Computed values

* hexagonal MoS4V (#187), +1% equibiaxial strain in (0001), other strain components zero: r²SCAN density of electronic states g(E) within roughly 0.2 eV on either side of the Fermi level 0.133 states/eV per atom, spin polarization near the Fermi level -55.58 %, largest single-site spin moment (m_max) 0.994 μB
* orthorhombic Hf2NbSi4Ti (#47), sheared by +1.2% between the [010] and [001] axes: PBEsol density of electronic states g(E) within roughly 0.2 eV on either side of the Fermi level 0.522 states/eV per atom, strain energy per atom 0.038 meV atom⁻¹, shear component of the stress tensor 0.097 GPa
* hexagonal AlInS3 (#194), +0.5% axial strain in the [11-20] direction: LDA strain energy per atom 0.098 meV atom⁻¹, longitudinal stress in uniaxial tension (+) or compression (−) 0.314 GPa
* wurtzite magnesium oxide, +1% isotropic strain within the (10-10) plane: rigid-ion Morse (force field) strain energy per atom 0.790 meV atom⁻¹, ⟨σ∥⟩ (tension positive) 1.075 GPa
* tetragonal HfGeO4 (hafnium germanate) (#119), at p = 6 GPa: PBE0 computed band gap 5.67 eV
* tetragonal AlTc2 (#139), -1.5% axial strain in the [001] direction: PBEsol lattice parameter a 2.968 Å, c-axis lattice parameter 9.327 Å, ρ 9.007 g/cc, ⟨dNN⟩ 2.597 Å, shortest Tc–neighbor distance in the first coordination shell 2.581 Å, maximum distance from Tc to its first-shell neighbors 3.160 Å; vs observed: unstrained AlTc2 (I4/mmm): density = 8.895 g/cm³ (X-ray); unstrained AlTc2 (MoSi2 type, I4/mmm): a = 2.98, c = 9.5 Å
* rhombohedral ordered K0.5Na0.5F (#166), sheared by +6.75% between the [11-20] and [0001] axes: CHGNet 0.3.0 (machine-learned potential) strain energy per atom 4.498 meV atom⁻¹, shear component of the stress tensor 1.281 GPa
* monoclinic N8Nb4Ta3V (#8), +1.2% isotropic strain within the (001) plane: PBEsol V/N 10.6 Å^3/atom